Computed values

1. a parallel bilayer of H-MoTe2 in AbA BcB stacking, under a vertical pressure of 4 GPa, sites lettered from the bottom, anions in capitals: HSE06 on r2SCAN+rVV10 geometries (remark: not checked against measurements) energy separation of the two uppermost valence bands at the K point 132 meV, electrostatic potential offset Δφ of the upper layer relative to the lower (averaged over atomic positions) -101.5 mV
2. rhombohedral-stacked WS2 bilayer in the AbA BcB configuration, biaxially strained by +1%, stacking written from the bottom layer up, anion sites capitalized: rev-vdW-DF2 with spin-orbit coupling (remark: not checked against measurements) energy separation of the two uppermost valence bands at the K point 72 meV, electrostatic potential offset Δφ of the upper layer relative to the lower (averaged over atomic positions) -63.1 mV